Simulation summary

monoclinic HfAg2O3 [No. 12] | r2SCANh | E_f -1.95 eV/atom